GaPt2Mg(11-20) surface [P63/mmc, #194], 10.6 Å slab by r2SCAN → nearest-neighbor distance averaged over all atoms 2.591 Å, film thickness measured between the outermost atomic centers 8.377 Å, closest atom–atom distance 2.519 Å